DFT results

| formula | symmetry | method | remark | mixing energy relative to MgHfTiO5 and CdHfTiO5 in the Cmc21 structure [meV atom⁻¹] |
|---|---|---|---|---|
| monoclinic Ti2Hf2CdMgO10 | Cm, no. 8 | WC | doubtful: it includes the strain energy of another functional's geometry | 2.872 |